Computed values

When ZnTiN2 (I-42d) is calculated with DFT-LDA, the theoretical largest energy gap near the Fermi level is 1.602 eV and the theoretical ε(lowest unoccupied) − ε(highest occupied) is 1.602 eV.